r²SCAN+rVV10 gives a neutral Se atom on Ge's site in bare germanium (001) wafer surface, 2×1 reconstructed (A = 1.28 nm² per surface cell) (remark: includes a rearrangement of the surface; the dopant has lost some of that site's bonds) an average length of the Se–host bonds in the fourth atomic layer, directly beneath a dimer row of 2.43 angstrom.